Calculated properties

r²SCAN+rVV10 predicts that an α-In₂Se₃-type In₂S₃ monolayer (at +1% biaxial strain, uniform polarization reversal at fixed lattice, starting with the fourfold metal below and sixfold above, s is the path length over all atoms) (remark: not checked against measurements) has an energy relative to the start at s = 2.17 Å of 5.9 meV per 5-atom cell and an energy relative to the start at s = 2.45 Å of 3.6 meV per 5-atom cell.